the Pd-Cu-Sn compound Pd₂CuSn in No. 123 was studied in r2SCAN, where its lattice parameter along the a axis equals 4.028 Å and its unit-cell edge length c equals 3.786 Å.